First-principles data

formula; system; method; remark; energy barrier to migrate 10 Å from the most stable site [eV]
Co interstitial in a-Al2SiO5; net charge 0, mean of the cells; HSE06 on r²SCAN geometries; "not checked against measurements; a learned potential made the glass; an electronic state is unsure"; 1.56
interstitial Ag in organosilicate glass (SiCOH), CH3/Si = 1/3; net charge 0, mean of the cells; r²SCAN+rVV10 on r²SCAN geometries; "not checked against measurements; the glass is a bond-switching model; a lower path may be missing"; 0.42
Zn interstitial in a-Zn2SiO4; net charge +2, mean of the cells; PBEsol on r²SCAN geometries; "not checked against measurements; a learned potential made the glass"; 1.78
Ag interstitial in a-Si4O5N2; net charge 0, mean of the cells; r²SCAN+rVV10 on r²SCAN geometries; "not checked against measurements; a learned potential made the glass; charge or spin leaves the guest in some cells"; 1.92